Computed values

Cu₂BiKCl₆ in R3̄ by r2SCAN+rVV10 → dNN(Cu–Cl) 2.21 Å, dNN(Bi–Cl) 2.73 Å, dNN(K–Cl) 3.05 Å
Na2CuP4O12 in C2/c by DFT-r2SCAN → dNN(P–O) 1.48 Å, dNN(Cu–O) 1.94 Å, dNN(Na–O) 2.27 Å